Simulation summary

[PET-OMat-S (machine-learned potential)] BaMn3O4 (barium manganese oxide) (Cmmm): atomic volume = 17 Å³ per atom
[EAM (force field)] intermetallic PtCo3Al (Imm2) (remark: doubtful: it relaxed to a cell whose proportions differ from the given one's by over 8%): atomic volume = 13 Å³ per atom
[r²SCAN+D3(BJ)] TaMoS2Te2 (P3m1): atomic volume = 22 Å³ per atom
[DFT (PBEsol)] intermetallic MnPtCoAl (F-43m): atomic volume = 13 Å³ per atom
[MACE-MPA-0 (machine-learned potential)] O3-lithium nickelate, at 8 GPa: atomic volume = 8 Å³ per atom
[PET-OMat-S (machine-learned potential)] FeBi2O6 (iron bismuth oxide) (Pnnm), at 10 GPa: atomic volume = 13 Å³ per atom
[r²SCAN-L] intermetallic Zn2InSn2 (I4/mmm): atomic volume = 24 Å³ per atom
[r²SCAN+rVV10] carbon ditelluride (P42/mnm): atomic volume = 36 Å³ per atom
[PET-OMat-S+D3(BJ) (machine-learned potential)] KCaHgSb (potassium calcium mercury antimonide) (P-43m): atomic volume = 30 Å³ per atom
[DFT (PBEsol)] intermetallic Cu3Co5 (Pmm2): atomic volume = 11 Å³ per atom
[SevenNet-l3i5 (machine-learned potential)] intermetallic YIrInGa4 (P4/mmm): atomic volume = 19 Å³ per atom
[HSE12s] cubic perovskite calcium manganate (remark: not the ground state): atomic volume = 10 Å³ per atom